Computed values

We ran optB88-vdW//rev-vdW-DF2 on the reaction AlH3(N(CH3)3)* → AlH2(N(CH3)3)* + H* on Ru(0001) precovered with 3.1 Me-amd per nm² (1.59 nm² cell, Me-amd: N,N'-dimethylacetamidinate) (remark: the same calculation in rev-vdW-DF2 missed its lab check on clean surfaces' barriers) and found that its Ea from the adsorbed reactant is 0.19 eV and its Ea,app (from the gas-phase reactant) is -1.94 eV.
We ran rev-vdW-DF2 on AlF₃(ads) → AlF₂(ads) + F(ads) on Al-terminated NiAl(100) (remark: this method missed its lab check) and found that its Ea from the adsorbed reactant is 0.46 eV and its Ea,app (from the gas-phase reactant) is -2.26 eV.
When the reaction CH3CH* → CH2CH* + H* on Si/Ti-terminated C54-TiSi2(131) (axes a < b < c) is calculated with rev-vdW-DF2 (remark: this method missed its lab check), the Ea from the adsorbed reactant is 0.66 eV.
We ran RPBE//rev-vdW-DF2 on the reaction Ir(C2H4)2(Cp)* → Ir(cyclo[CCHCHCHCH])(C2H4)2* + H* on Ir(211) precovered with 7.7 NH per nm² (1.82 nm² cell) (remark: an adsorbate's ring lies on the surface, and has nearly left its metal; the reactant is unbound in this method, so this means little; the top lies below the separated reactants or products) and found that its Ea from the adsorbed reactant is -1.29 eV.
When SiCl₂I(ads) → SiClI(ads) + Cl(ads) on Si-terminated Mo₅Si₃(110) is calculated with rev-vdW-DF2 (remark: this method missed its lab check; further bonds break past the saddle), the Ea from the adsorbed reactant is 0.14 eV.
We ran optB88-vdW//rev-vdW-DF2 on the reaction HfH(cyclo[CCHCHCHCH])CpCl* → Hf(cyclo[CCHCHCHCH])CpCl* + H* on Hf/N-terminated HfN(100) (remark: the same calculation in rev-vdW-DF2 missed its lab check) and found that its Ea from the adsorbed reactant is 0.77 eV.
We ran RPBE//rev-vdW-DF2 on CoH(PF₃)₄* dissociation to Co(PF₃)₄* and H* on the Co/Si-terminated CoSi(100) surface at a preadsorbed CH₃ coverage of 5.1 nm⁻² (1.56 nm² cell) (remark: it may split as it lands; the barrier may be too high, as the path starts above the reactants' lowest state; the reactant is unbound in this method, so this means little) and found that its Ea from the adsorbed reactant is 1.81 eV.
When the surface reaction AlHI₂* → AlI₂* + H* on aluminum-terminated D023-ZrAl₃(110) is calculated with RPBE//rev-vdW-DF2, the Ea from the adsorbed reactant is 0.30 eV and the Ea,app (from the gas-phase reactant) is -1.47 eV.
When the reaction Ti(CH3)CpCl2* → TiCpCl2* + CH3* on Al-terminated Al3Ti(110) is calculated with r2SCAN+rVV10//rev-vdW-DF2 (remark: the same calculation in rev-vdW-DF2 missed its lab check; may include the slab's own magnetism), the Ea from the adsorbed reactant is 0.61 eV.
When the surface reaction Rh(CH₂CHCH₂)(CO)₂(ads) → Rh(CH₂CHCH)(CO)₂(ads) + H(ads) on RhAl(110) (Al/Rh termination, Al precoverage 15.8 nm⁻²) (1.01 nm² cell) is calculated with RPBE//rev-vdW-DF2 (remark: the surface itself rearranges), the Ea from the adsorbed reactant is 1.94 eV and the Ea,app (from the gas-phase reactant) is 1.46 eV.
When the reaction MoCp(CO)2(NO)* → Mo(CO)2(NO)* + (Cp)* on Mo(321) precovered with 6.6 CO per nm² (1.67 nm² cell) is calculated with r2SCAN+rVV10//rev-vdW-DF2 (remark: the same calculation in rev-vdW-DF2 missed its lab check on clean surfaces' barriers; the layer rearranges into a higher form than its reference, and a lower one may exist; only an estimate, as no saddle converged), the Ea from the adsorbed reactant is 3.83 eV and the Ea,app (from the gas-phase reactant) is -1.68 eV.
When Cl elimination from adsorbed Si₂Cl₆ to adsorbed SiCl₂SiCl₃ on Si-terminated PtSi(011) (lattice axes b < a < c) carrying 5.1 F/nm² (1.58 nm² cell) is calculated with RPBE//rev-vdW-DF2 (remark: the layer rearranges into a higher form than its reference, and a lower one may exist; the reactant is unbound in this method, so this means little), the Ea from the adsorbed reactant is 3.79 eV.
When the reaction SiH2I2* → SiHI2* + H* on Si-terminated NbSi2(10-12) precovered with 5.2 I per nm² (1.53 nm² cell) is calculated with rev-vdW-DF2 (remark: this method missed its lab check on clean surfaces' barriers; the surface itself rearranges), the Ea from the adsorbed reactant is 0.69 eV and the reverse activation barrier from the separately adsorbed products is 0.86 eV.
We ran RPBE//rev-vdW-DF2 on the reaction Cu(P(CH3)3)(acac)* → Cu(P(CH3)3)* + acac* on Al-terminated θ-CuAl2(001) precovered with 10.9 Al per nm² (1.83 nm² cell, acac: acetylacetonate) (remark: the surface itself rearranges; an adsorbed state may be short-lived; it may split as it lands; the saddle has no imaginary mode on a rigid slab; an earlier saddle may be higher) and found that its Ea from the adsorbed reactant is 0.10 eV.
When the reaction Si2H6* → 2 SiH3* on Si-terminated tetragonal WSi2(112) precovered with 9.6 CO per nm² (1.24 nm² cell) is calculated with rev-vdW-DF2 (remark: this method missed its lab check on clean surfaces' barriers; the surface itself rearranges; the layer rearranges into a lower form than its reference; an adsorbed state may be short-lived; the layer has a lower arrangement that the search missed; the saddle has no imaginary mode on a rigid slab; counts from the reactant's rearranged layer; the top may be too high, as its layer is in a higher form than the reactant's; the search may have missed a lower arrangement of the layer; may include a further rebuilding of the surface; the layer is metastable; DFT didn't follow the whole path), the Ea from the adsorbed reactant is 1.85 eV.
We ran r2SCAN+rVV10//rev-vdW-DF2 on the reaction NH* → H* + N* on Al/Co-terminated CoAl(110) precovered with 6.6 AlCl per nm² (0.91 nm² cell) (remark: the same calculation in rev-vdW-DF2 missed its lab check on clean surfaces' barriers; the barrier may be too high, as the path starts above the reactants' lowest state; the layer rearranges into a higher form than its reference, and a lower one may exist; the slab's lower magnetic state isn't used) and found that its Ea from the adsorbed reactant is 1.80 eV, its reverse activation barrier from the separately adsorbed products is 1.71 eV and its difference in gas-referenced transition-state energy between the covered and clean surfaces (covered − clean) is 0.63 eV.
When the reaction Al(CH3)3* → Al(CH3)2* + CH3* on Al-terminated γ-TiAl(110) precovered with 8.8 Cl per nm² (1.37 nm² cell) is calculated with RPBE//rev-vdW-DF2 (remark: the surface itself rearranges; the layer rearranges into a lower form than its reference; an adsorbed state may be short-lived; the layer has a lower arrangement that the search missed; counts from the reactant's rearranged layer; the search may have missed a lower arrangement of the layer; may include a further rebuilding of the surface; the layer is metastable; the reactant is unbound in this method, so this means little), the Ea from the adsorbed reactant is 0.50 eV.
When bond scission in Ta(CO)₃* to give Ta(CO)₂* and CO* on the N-terminated ε-TaN(101̄1) slab is calculated with optB88-vdW//rev-vdW-DF2 (remark: the same calculation in rev-vdW-DF2 missed its lab check), the Ea from the adsorbed reactant is 0.36 eV.
When the elementary step CH₃OH* → CH₃* + OH* over Rh(211) at an (EtCp) precoverage of 1.7 per nm² (1.78 nm² cell) is calculated with optB88-vdW//rev-vdW-DF2 (remark: the same calculation in rev-vdW-DF2 missed its lab check on clean surfaces' barriers; a lower path, on which other bonds change too, may exist), the Ea from the adsorbed reactant is 1.49 eV, the reverse activation barrier from the separately adsorbed products is 2.36 eV and the Ea,app (from the gas-phase reactant) is 0.68 eV.
When the surface reaction SiCl₂N(CH₃)₂_ads → SiClN(CH₃)₂_ads + Cl_ads on NiSi(010) terminated by both Ni and Si atoms (axis convention b < a < c) is calculated with rev-vdW-DF2 (remark: this method missed its lab check; the barrier may be too low, as DFT didn't follow the whole path), the Ea from the adsorbed reactant is 0.21 eV.
We ran rev-vdW-DF2 on the TaSi₂(101̄2) surface reaction Si₂H₆* → SiH₃SiH₂* + H* (Si-terminated slab, 11.8 at./nm² of preadsorbed Si) (1.53 nm² cell) (remark: this method missed its lab check on clean surfaces' barriers) and found that its Ea from the adsorbed reactant is 0.68 eV, its reverse activation barrier from the separately adsorbed products is 1.87 eV and its Ea,app (from the gas-phase reactant) is 0.21 eV.
When the reaction Sc(Me-amd)3* → Sc(CH3NC(CH3)NCH2)(Me-amd)2* + H* on Al/Sc-terminated Al3Sc(111) precovered with 6.9 H per nm² (2.03 nm² cell, Me-amd: N,N'-dimethylacetamidinate) is calculated with rev-vdW-DF2 (remark: this method missed its lab check on clean surfaces' barriers; the layer rearranges into a higher form than its reference, and a lower one may exist; the search may have missed a lower arrangement of the layer), the Ea from the adsorbed reactant is 1.16 eV and the Ea,app (from the gas-phase reactant) is -0.83 eV.
We ran r2SCAN+rVV10//rev-vdW-DF2 on the reaction CH2N* → HCN* + H* on Si/Ti-terminated Ti5Si3(0001) (remark: the same calculation in rev-vdW-DF2 missed its lab check; run without spin, with rev-vdW-DF2's change with spin added; the program warned about an electronic state) and found that its Ea from the adsorbed reactant is 0.48 eV.
We ran RPBE//rev-vdW-DF2 on the surface reaction CHNH_ads → CNH_ads + H_ads on RuAl(110), Al/Ru termination and found that its Ea from the adsorbed reactant is 0.66 eV.